Calculated properties

Compound	Space group	System	Theory	Remark	Result
the gas-phase protolysis Ti(CH3)Cl3 + HCl → TiCl4 + CH4	-	-	transition-state theory with Eckart tunneling on r2SCAN-D4//ωB97X-D3(BJ)	the same calculation in ωB97M-V missed its lab check on rates	log10 of the rate constant in cm³ molecule⁻¹ s⁻¹ (100 °C, high-pressure limit) -18.7; log10 of the rate constant in cm³ molecule⁻¹ s⁻¹ (200 °C, high-pressure limit) -17.6; log10 of the rate constant in cm³ molecule⁻¹ s⁻¹ (300 °C, high-pressure limit) -16.9; log10 of the rate constant in cm³ molecule⁻¹ s⁻¹ (400 °C, high-pressure limit) -16.3
homogeneous gas reaction WO2Cl2 + H2 → W(OH)2Cl2 (addition route)	-	-	ωB97X-D3(BJ)	-	reaction entropy at 298 K and 1 bar -84.2 J/(mol K); zero-point contribution to the reaction enthalpy 25.2 kJ/mol
monoclinic IGZO	P2/m, no. 10	Vac$_\text{Zn}$, Ga and Zn ordered in rows, charge +1, spin 1/2, about C1 symmetry, nucleus: In with 6 O at 2.15 to 2.23 Å, 4.69 Å from the atom with the most spin	PBEsol on HSE06 geometries	the state is in doubt; the isotropic part lacks core polarization	isotropic ¹¹⁵In hyperfine coupling a -8.71 MHz; axial ¹¹⁵In hyperfine coupling b (A∥ = a + 2b) 0.31 MHz
the reaction C2H5* + O* → CH3CH* + OH* on Mo(111)	-	-	optB88-vdW//rev-vdW-DF2	the same calculation in rev-vdW-DF2 missed its lab check	activation barrier from the separately adsorbed reactants 1.18 eV
a-InGaZnO (In:Ga:Zn = 1:2:1)	-	O atom (bonded to 3 Ga; 2.86 Å from the defect) at an O vacancy (charge +2; the missing O was bonded to 3 Ga; nearest metals Ga at 2.5 Å, Ga at 2.7 Å, Ga at 3.3 Å, Zn at 3.3 Å and Zn at 3.4 Å)	r2SCAN	not checked against measurements; a learned potential made the glass; includes a lasting rearrangement of the glass; without the cell's charged background, about 0.2 eV higher per unit of positive charge; with the core hole its sign may differ	initial-state O 1s binding-energy shift (relative to its element's mean in the defect-free film) 0.22 eV; initial-state O 1s binding-energy shift (relative to the same atom without the defect) -0.05 eV
(0001) face of α-quartz (SiO$_{2}$) carrying 9.7 geminal silanol groups per square nanometre	-	ordered monolayer of the aminosilane C15H35NSi (O-H* + R-SiMe2(NMe2) → O-SiMe2R* + HNMe2, R = undecyl), surface density 3.25 molecules per nm², 2 in each cell	optB88-vdW on rev-vdW-DF2 geometries	this kind of calculation missed its lab check; such changes were mostly too negative	change in work function on coating (the step in the vacuum level, with no band bending) -1.33 eV
Cl substituting for Sc at the Σ5 (310)[001] symmetric tilt grain boundary in L12 Al$_{3}$Sc	-	solute coverage 0.95 atoms/nm²	RPBE	not checked against measurements	segregation energy from the same sort of site in bulk Al3Sc (negative if bound) (most stable site) -1.52 eV
gas-phase dissociative electron attachment e⁻ + ScCl2(NEtMe) → ScCl(NEtMe) + Cl⁻	-	-	ωB97M-V//ωB97X-D3(BJ)	not checked against measurements	thermochemical threshold energy at 0 K 1.73 eV
OSG (SiCOH) with a Si-CH$_{2}$-Si to Si-O-Si ratio of 1:3 (Si$_{32}$C$_{16}$O$_{48}$H$_{32}$ cell)	-	reaction Si-O + H2O → Si-OH + H-O of one molecule with one Si-O bond, a single 1.62 Å bond, picked for its low product energy, between the attacked Si (bound to 4 O) and the leaving O (bound to 2 Si, bond angle 162°)	r2SCAN+rVV10	this method missed its lab check on reaction energies; the glass is a bond-switching model	reaction energy (from the free gas and the empty glass, negative if favourable) -0.44 eV
reaction [Fe(H$_{2}$O)$_{6}$]³⁺ + C$_{3}$H$_{6}$NO$_{2}$⁻ ⇌ [Fe(C$_{3}$H$_{7}$NO$_{2}$)(OH)(H$_{2}$O)$_{4}$]²⁺ + H$_{2}$O in aqueous solution	-	ligand, in any protonation state: L-alaninate	ωB97M-V/SMD//B3LYP-D4 with no outer waters	this method missed its lab check; the method's mean absolute error on like measurements is 8.1 log units	log10 of the binding constant at 25 °C 23.6; standard Gibbs energy of reaction at 25 °C -134.5 kJ/mol
interstitial H in a stack of amorphous HfO2 between TaN(001) electrodes with 4.8 more O per nm²	-	1.8 Å from the electrode's outer plane at interface 1, 8.0×10¹³ per cm²	PBEsol	one site in one model; not checked against measurements	formation energy at the electrode's Fermi level (against H2 molecules) 0.22 eV
B2 ScZn	-	-	RPBE//rev-vdW-DF2	not checked against measurements	harmonic enthalpy of formation at 298 K -0.368 eV/atom
polar orthorhombic (Pca21) ZrO2 with Sc on 6.25% of the cation sites and compensating vacancies on 1.56% of the O sites	-	(111) film at +2% biaxial strain, one quasi-random Zr30Sc2O63 cell, uniform polarization reversal through the tetragonal structure	r2SCAN	not checked against measurements	switching barrier 24.1 meV per formula unit; energy of the reversed state relative to the start, with the dopants left in place 8.0 meV per formula unit; spontaneous polarization (half the charge switched along c) 41.4 μC/cm²
reaction SiH3Cl* → SiH3* + Cl* on Si-terminated NiSi2(111) precovered with 3.3 (EtCp) per nm²	-	supercell area of 1.54 nm²	optB88-vdW//rev-vdW-DF2	the same calculation in rev-vdW-DF2 missed its lab check on clean surfaces' barriers; the layer has a lower arrangement that the search missed; the barrier may be too high, as the path starts above the reactants' lowest state; the surface itself rearranges; the search may have missed a lower arrangement of the layer; the clean surface's cell may differ in width	energy of the transition state less that on the clean surface, both relative to the gas 0.76 eV
wurtzite AlN co-doped with Ca (16.7% of cation sites) and Ti (16.7% of cation sites)	-	fully relaxed, one Al$_{32}$Ca$_{8}$Ti$_{8}$N$_{48}$ SQS, uniform switching through the layered hexagonal (P6_3/mmc) structure	HSE06 on r2SCAN+rVV10 geometries	-	calculated band gap (at the transition state) 1.57 eV
β-Si3N4(0001) with 6.0 OH and 6.0 NH per nm²	-	etch step (*N)2(*NH)Si(OH) + HF(g) + HF(g) → (*N)2(*NH)SiF + HF(g) + H2O(g) (HF replacing OH, with a second HF as the proton's relay), 1.50 nm² cell	RPBE//r2SCAN+rVV10	not checked against measurements; the surface is metastable, as it has a lower form	reaction energy (from the separated reactants to the separated products) -0.42 eV
Mg-substituted wurtzite ZnO (66.7% cation-site substitution)	-	(0001) layer biaxially strained by +2%, one Mg$_{32}$Zn$_{16}$O$_{48}$ quasirandom cell, no configurational averaging	r2SCAN	not checked against measurements	static permittivity perpendicular to c (at fixed strain) 6.39; static permittivity along c (at fixed strain) 8.34
L21 Au$_{2}$ScAl	-	-	r2SCAN	not checked against measurements; the phonons aren't converged; the lattice has imaginary phonons at 295 K in one or more functionals	product ρλ of resistivity and mean free path (constant mean free path) 10.4 ×10⁻¹⁶ Ω m²
1T-PtSe$_{2}$ monolayer, free-standing, with adjacent upper-face and lower-face Se vacancies at minimum separation and one Fe atom	-	-	r2SCAN+rVV10	not checked against measurements; leaving the opening costs more	barrier to pass through the sheet from where it lands 0.84 eV
antiparallel bilayer of MoSi2N4 in AbBcBbA CbBaBbC stacking	-	site order: bottom to top, uppercase = anion	r2SCAN+rVV10	-	interlayer spacing between the facing atomic planes 3.110 Å; interlayer shear mode of rigid layers 10.0 cm-1; interlayer breathing mode of rigid layers 31.8 cm-1
Cl interstitial in an amorphous In-Ga mixed oxide (In:Ga = 1:1 by moles of metal)	-	at a site where it relaxes in charge state -1 to a chloride ion with Cl–In bond lengths of 2.59, 2.85 and 2.97 Å, Fermi level at the CBM, relative to ½Cl$_{2}$	HSE06 (relaxed in HSE06)	a learned potential made the glass; not checked against measurements; one site in one model	formation energy (charge -1) -0.79 eV
Pt(111)/m-HfO$_{2}$(010)/Pt(111) stack with an interstitial F	-	1.9 Å from the outermost electrode layer at interface 1, areal density 9.4×10¹³ cm⁻²	LAK	one site in one model; run without spin; not checked against measurements	formation energy at the electrode's Fermi level (against F2 molecules) -3.37 eV
clean W(110) compared with amorphous SiO$_{2}$ with an OH density of 4.1 nm⁻²	-	initial uptake of HfCl4 after the inhibitor trichloro(propyl)silane (100 Pa; a layer with a one-molecule gap in each cell wherever it stays), at 10 Pa precursor	transition-state theory on rev-vdW-DF2//r2SCAN+rVV10 (no better than guessing on published processes)	this method missed its lab check on sticking probabilities; first steps on ideal surfaces, not a film's selectivity; one patch of a glass that a learned potential made; the slab has a lower form; this approach missed its lab check on selectivity; uptake on W(110) is rough	log10 of the uptake rate on W(110) over that on SiO2 (150 °C) 0.1; log10 of the uptake rate on W(110) over that on SiO2 (250 °C) 0.4
alpha-arsenic telluride	C2/m, no. 12	Zr$_\text{As}$, at the 4i position with 6 Te nearest neighbours at 2.87 Å on average	HSE06	a charge may not be stable; a further charge may be stable; this method missed its lab check	highest stable charge 1 e; lowest stable charge -3 e
gas-phase reaction AlH2(MeCp) → AlH3 + cyclo[C(CH2)CHCHCHCH]	-	-	PBE0-D3(BJ)	a bond opens before this saddle, over an unknown barrier	magnitude of the transition state's imaginary frequency 526 cm-1; C-H distance in the transition state (breaking bond) 1.877 Å; Al-C distance in the transition state (breaking bond) 2.877 Å; Al-H distance in the transition state (forming bond) 1.648 Å
gas-phase reaction SiHCl3 → SiCl2 + HCl	-	-	ωB97M-V//PBE0-D3(BJ)	not checked against measurements	activation enthalpy at 298 K (one step) 288.9 kJ/mol; Gibbs energy of activation at 298 K and 1 bar (one step) 283 kJ/mol; Gibbs energy of activation at 500 K and 1 bar (one step) 280 kJ/mol; Gibbs energy of activation at 700 K and 1 bar (one step) 277 kJ/mol
the gas-phase dissociation SbOF2⁻ → SbF2 + O⁻	-	-	ωB97M-V//ωB97X-D3(BJ)	not checked against measurements	dissociation energy at 0 K 5.50 eV
single uncharged chlorine atom in free space	-	spin-polarized, lowest-energy state found	scalar-relativistic r2SCAN	-	net number of unpaired spins 1; highest occupied orbital energy -8.44 eV
alpha-Al2O3	R-3c	C on Al's site, charge +2, spin 1/2, about C1 symmetry, nucleus: Al with 6 O at 1.86 to 2.02 Å, 2.02 Å from the atom with the most spin	r2SCAN on HSE06 geometries	-	quadrupole coupling eQVzz/h of ²⁷Al 3.55 MHz; net spin on the atom (in its Voronoi cell) -0.006 electrons
single Co atom on suspended pristine single-layer 1H-WSe$_{2}$, 6% biaxial tension applied	-	-	r2SCAN+rVV10	not checked against measurements; may not be converged; assumes that the spin changes freely	barrier to pass through the sheet from its deepest site 1.24 eV
TiBr$_{4}$ on Cl-covered, Si-terminated TiSi$_{2}$(111) (C54 phase, Cl coverage 10.3 nm⁻²)	-	supercell area of 1.36 nm²	RPBE//rev-vdW-DF2	the same calculation in rev-vdW-DF2 missed its lab check on clean surfaces; the surface itself rearranges; the layer rearranges into a lower form than its reference; it may split as it lands; the layer has a lower arrangement that the search missed; may include a further rebuilding of the surface	adsorption energy (negative if bound) 0.22 eV
TiO$_{2}$ (rutile)	-	(111)-oriented film strained by 50% of its lattice mismatch with IrO$_{2}$, C2/m phase	PBEsol	not checked against measurements	strain energy relative to the stress-free cell 7.4 meV per formula unit; mean in-plane stress (positive if tensile) -1.2 GPa; strain imposed on the film's plane through the basal lattice constant (positive if tensile) -1.31 %; strain imposed on the film's plane through lattice constant c (positive if tensile) 3.66 %